Calculated properties

## B1 Eu1 Li1 O3 (#12)
DFT-r2SCAN results
electron occupation of the 5d subshell per europium atom: 0.9
E_F-referenced center of mass of the occupied Eu 5d partial DOS: -7.02 eV
electron occupation of the 4f subshell per europium atom: 7.0
E_F-referenced center of mass of the occupied Eu 4f partial DOS: -0.34 eV
electron occupation of the 2p subshell per boron atom: 1.1
E_F-referenced center of mass of the occupied B 2p partial DOS: -8.60 eV

## As2 In1 K1 Sr1 (#12)
r2SCAN+rVV10 results
electron occupation of the 3p subshell per potassium atom: 6.0
normalized first moment of the occupied K 3p projected density of states about the VBM: -14.52 eV
electron occupation of the 5s subshell per indium atom: 1.1
normalized first moment of the occupied In 5s projected density of states about the VBM: -5.70 eV
electron occupation of the 5p subshell per indium atom: 1.8
electron occupation of the 4s subshell per arsenic atom: 1.7

## Ni1 O6 Sn1 Te1 (#163)
r2SCAN+U results
electron occupation of the 3d subshell per nickel atom: 8.2
normalized first moment of the occupied Ni 3d projected density of states about the VBM: -2.61 eV
electron occupation of the 5s subshell per tin atom: 0.6
normalized first moment of the occupied Sn 5s projected density of states about the VBM: -6.54 eV
electron occupation of the 5p subshell per tin atom: 0.9
normalized first moment of the occupied Sn 5p projected density of states about the VBM: -4.11 eV

## O24 P6 Sn3 W1 (#146)
DFT-r2SCAN results
electron occupation of the 3p subshell per phosphorus atom: 1.0
normalized first moment of the occupied P 3p projected density of states about the VBM: -5.08 eV
electron occupation of the 2p subshell per oxygen atom: 5.0
normalized first moment of the occupied O 2p projected density of states about the VBM: -2.81 eV

## Ra3V2S8 (R-3m)
r2SCAN+rVV10 results
electron occupation of the 3d subshell per vanadium atom: 3.7
normalized first moment of the occupied V 3d projected density of states about the VBM: -2.38 eV
electron occupation of the 3p subshell per sulfur atom: 4.9
normalized first moment of the occupied S 3p projected density of states about the VBM: -1.88 eV

## Al3 Co1 Ir2 Zr3 (#189)
DFT-r2SCAN results
electron occupation of the 3p subshell per aluminum atom: 2.3
E_F-referenced center of mass of the occupied Al 3p partial DOS: -3.10 eV

## Al3 Ca3 Ni1 Sn2 (#189)
DFT-r2SCAN results
electron occupation of the 3d subshell per nickel atom: 8.9
E_F-referenced center of mass of the occupied Ni 3d partial DOS: -1.50 eV
electron occupation of the 3p subshell per aluminum atom: 2.5
E_F-referenced center of mass of the occupied Al 3p partial DOS: -2.70 eV
electron occupation of the 5s subshell per tin atom: 1.5
E_F-referenced center of mass of the occupied Sn 5s partial DOS: -7.21 eV

## Cu1 Pd1 Sb2 Sr1 (#129)
DFT-r2SCAN results
electron occupation of the 5p subshell per antimony atom: 3.9
E_F-referenced center of mass of the occupied Sb 5p partial DOS: -3.22 eV

## K5BiO5 (C2/c)
DFT-r2SCAN results
electron occupation of the 3p subshell per potassium atom: 6.0
normalized first moment of the occupied K 3p projected density of states about the VBM: -12.44 eV
electron occupation of the 6s subshell per bismuth atom: 1.0
normalized first moment of the occupied Bi 6s projected density of states about the VBM: -7.81 eV
electron occupation of the 6p subshell per bismuth atom: 1.2
normalized first moment of the occupied Bi 6p projected density of states about the VBM: -2.80 eV

## Al5 La5 Sn1 (#187)
DFT-r2SCAN results
electron occupation of the 5s subshell per tin atom: 1.4
E_F-referenced center of mass of the occupied Sn 5s partial DOS: -7.07 eV
electron occupation of the 5p subshell per tin atom: 2.9
E_F-referenced center of mass of the occupied Sn 5p partial DOS: -1.75 eV

## Co2 O8 P2 Ra1 (#148)
r2SCAN+U results
electron occupation of the 3d subshell per cobalt atom: 7.2
normalized first moment of the occupied Co 3d projected density of states about the VBM: -2.85 eV
electron occupation of the 3p subshell per phosphorus atom: 1.1
normalized first moment of the occupied P 3p projected density of states about the VBM: -5.98 eV
electron occupation of the 2p subshell per oxygen atom: 5.1
normalized first moment of the occupied O 2p projected density of states about the VBM: -3.78 eV

## (CNS3Br)(AsF6) (P-1)
r2SCAN+rVV10 results
electron occupation of the 2p subshell per carbon atom: 2.1
normalized first moment of the occupied C 2p projected density of states about the VBM: -5.82 eV
electron occupation of the 4s subshell per arsenic atom: 0.6
normalized first moment of the occupied As 4s projected density of states about the VBM: -11.34 eV
electron occupation of the 4p subshell per arsenic atom: 0.9
normalized first moment of the occupied As 4p projected density of states about the VBM: -7.58 eV

## Rh1 Ta1 Ti1 W1 (#99)
DFT-r2SCAN results
electron occupation of the 3d subshell per titanium atom: 2.8
E_F-referenced center of mass of the occupied Ti 3d partial DOS: -2.07 eV
electron occupation of the 5d subshell per tantalum atom: 3.9
E_F-referenced center of mass of the occupied Ta 5d partial DOS: -2.93 eV
electron occupation of the 5d subshell per tungsten atom: 5.1
E_F-referenced center of mass of the occupied W 5d partial DOS: -2.20 eV

## Co5Ir (P-62m)
DFT-r2SCAN results
electron occupation of the 3d subshell per cobalt atom: 7.7
E_F-referenced center of mass of the occupied Co 3d partial DOS: -2.65 eV
electron occupation of the 5d subshell per iridium atom: 8.1
E_F-referenced center of mass of the occupied Ir 5d partial DOS: -3.59 eV

## Pt2 Sn1 Tm1 (#194)
DFT-r2SCAN results
electron occupation of the 5d subshell per thulium atom: 2.1
E_F-referenced center of mass of the occupied Tm 5d partial DOS: -2.99 eV
electron occupation of the 5d subshell per platinum atom: 9.0
E_F-referenced center of mass of the occupied Pt 5d partial DOS: -3.46 eV
electron occupation of the 5s subshell per tin atom: 1.3
E_F-referenced center of mass of the occupied Sn 5s partial DOS: -8.26 eV

## YPt4Ga2Al (R-3m)
DFT-r2SCAN results
electron occupation of the 4d subshell per yttrium atom: 1.9
E_F-referenced center of mass of the occupied Y 4d partial DOS: -2.55 eV
electron occupation of the 5d subshell per platinum atom: 9.0
E_F-referenced center of mass of the occupied Pt 5d partial DOS: -3.87 eV
electron occupation of the 4s subshell per gallium atom: 1.1
E_F-referenced center of mass of the occupied Ga 4s partial DOS: -7.47 eV

## Ni6RhPt5 (Immm)
DFT-r2SCAN results
electron occupation of the 3d subshell per nickel atom: 8.7
E_F-referenced center of mass of the occupied Ni 3d partial DOS: -2.07 eV
electron occupation of the 4d subshell per rhodium atom: 8.3
E_F-referenced center of mass of the occupied Rh 4d partial DOS: -2.84 eV
electron occupation of the 5d subshell per platinum atom: 9.0
E_F-referenced center of mass of the occupied Pt 5d partial DOS: -3.71 eV

## Po1 Se1 (#1)
r2SCAN+rVV10 results
electron occupation of the 6p subshell per polonium atom: 3.7
normalized first moment of the occupied Po 6p projected density of states about the VBM: -3.04 eV
electron occupation of the 4p subshell per selenium atom: 4.3
normalized first moment of the occupied Se 4p projected density of states about the VBM: -3.21 eV

## Cu2 O8 Pd3 (#12)
r2SCAN+U results
electron occupation of the 3d subshell per copper atom: 9.2
normalized first moment of the occupied Cu 3d projected density of states about the VBM: -4.13 eV
electron occupation of the 4d subshell per palladium atom: 7.9
normalized first moment of the occupied Pd 4d projected density of states about the VBM: -4.24 eV
electron occupation of the 2p subshell per oxygen atom: 4.9
normalized first moment of the occupied O 2p projected density of states about the VBM: -3.86 eV

## Pd1 Si1 Sn2 Sr1 (#107)
DFT-r2SCAN results
electron occupation of the 4d subshell per palladium atom: 9.4
E_F-referenced center of mass of the occupied Pd 4d partial DOS: -3.74 eV
electron occupation of the 5s subshell per tin atom: 1.5
E_F-referenced center of mass of the occupied Sn 5s partial DOS: -7.20 eV
electron occupation of the 5p subshell per tin atom: 2.7
E_F-referenced center of mass of the occupied Sn 5p partial DOS: -3.33 eV

## N3 Sr1 Tc1 (#15)
DFT-r2SCAN results
electron occupation of the 4d subshell per technetium atom: 4.6
normalized first moment of the occupied Tc 4d projected density of states about the VBM: -4.07 eV
electron occupation of the 2p subshell per nitrogen atom: 4.1
normalized first moment of the occupied N 2p projected density of states about the VBM: -2.14 eV

## C30H32N2O8 (#2)
r2SCAN+rVV10 results
electron occupation of the 2p subshell per carbon atom: 2.7
normalized first moment of the occupied C 2p projected density of states about the VBM: -5.62 eV
electron occupation of the 1s subshell per hydrogen atom: 0.6
normalized first moment of the occupied H 1s projected density of states about the VBM: -6.01 eV
electron occupation of the 2p subshell per oxygen atom: 4.3
normalized first moment of the occupied O 2p projected density of states about the VBM: -4.93 eV

## Nd4O4Se3 (Amm2)
DFT-r2SCAN results
electron occupation of the 5d subshell per neodymium atom: 1.4
normalized first moment of the occupied Nd 5d projected density of states about the VBM: -3.28 eV
electron occupation of the 2p subshell per oxygen atom: 4.8
normalized first moment of the occupied O 2p projected density of states about the VBM: -3.05 eV
electron occupation of the 4p subshell per selenium atom: 4.5
normalized first moment of the occupied Se 4p projected density of states about the VBM: -2.17 eV

## Bi2 Pd1 Pt1 (#164)
DFT-r2SCAN results
electron occupation of the 4d subshell per palladium atom: 9.3
E_F-referenced center of mass of the occupied Pd 4d partial DOS: -3.07 eV
electron occupation of the 5d subshell per platinum atom: 9.1
E_F-referenced center of mass of the occupied Pt 5d partial DOS: -3.39 eV
electron occupation of the 6s subshell per bismuth atom: 1.8
E_F-referenced center of mass of the occupied Bi 6s partial DOS: -11.11 eV

## Ag3 Ca2 Ga4 Sn1 (#115)
DFT-r2SCAN results
electron occupation of the 4d subshell per silver atom: 9.7
E_F-referenced center of mass of the occupied Ag 4d partial DOS: -5.39 eV
electron occupation of the 4s subshell per gallium atom: 1.4
E_F-referenced center of mass of the occupied Ga 4s partial DOS: -6.23 eV
electron occupation of the 4p subshell per gallium atom: 2.6
E_F-referenced center of mass of the occupied Ga 4p partial DOS: -2.74 eV

## Mg1 Nb1 Pd2 (#123)
DFT-r2SCAN results
electron occupation of the 4d subshell per niobium atom: 4.2
E_F-referenced center of mass of the occupied Nb 4d partial DOS: -2.23 eV
electron occupation of the 4d subshell per palladium atom: 9.4
E_F-referenced center of mass of the occupied Pd 4d partial DOS: -3.60 eV

## C10H15CaNO9P2 (P-1)
r2SCAN+rVV10 results
electron occupation of the 2p subshell per nitrogen atom: 3.0
normalized first moment of the occupied N 2p projected density of states about the VBM: -6.77 eV
electron occupation of the 1s subshell per hydrogen atom: 0.6
normalized first moment of the occupied H 1s projected density of states about the VBM: -5.46 eV

## bct Sn (I4/mmm)
DFT-r2SCAN results
electron occupation of the 5s subshell per tin atom: 1.7
E_F-referenced center of mass of the occupied Sn 5s partial DOS: -6.54 eV
electron occupation of the 5p subshell per tin atom: 2.3
E_F-referenced center of mass of the occupied Sn 5p partial DOS: -3.33 eV

## CsCaH2F (P4/mmm)
DFT-r2SCAN results
electron occupation of the 5p subshell per cesium atom: 6.0
normalized first moment of the occupied Cs 5p projected density of states about the VBM: -7.36 eV
electron occupation of the 1s subshell per hydrogen atom: 1.6
normalized first moment of the occupied H 1s projected density of states about the VBM: -0.72 eV
electron occupation of the 2p subshell per fluorine atom: 5.8
normalized first moment of the occupied F 2p projected density of states about the VBM: -3.79 eV

## SrCaAgAu (Amm2)
DFT-r2SCAN results
electron occupation of the 4d subshell per silver atom: 9.9
E_F-referenced center of mass of the occupied Ag 4d partial DOS: -5.22 eV
electron occupation of the 5d subshell per gold atom: 9.9
E_F-referenced center of mass of the occupied Au 5d partial DOS: -4.66 eV

## As2 Cs2 O8 Th1 (#141)
DFT-r2SCAN results
electron occupation of the 4s subshell per arsenic atom: 0.5
normalized first moment of the occupied As 4s projected density of states about the VBM: -7.61 eV
electron occupation of the 4p subshell per arsenic atom: 1.2
normalized first moment of the occupied As 4p projected density of states about the VBM: -4.03 eV
electron occupation of the 2p subshell per oxygen atom: 4.9
normalized first moment of the occupied O 2p projected density of states about the VBM: -1.75 eV

## Ir3 Ti2 Y1 (#123)
DFT-r2SCAN results
electron occupation of the 4d subshell per yttrium atom: 2.2
E_F-referenced center of mass of the occupied Y 4d partial DOS: -2.40 eV
electron occupation of the 3d subshell per titanium atom: 2.8
E_F-referenced center of mass of the occupied Ti 3d partial DOS: -3.36 eV
electron occupation of the 5d subshell per iridium atom: 8.0
E_F-referenced center of mass of the occupied Ir 5d partial DOS: -3.52 eV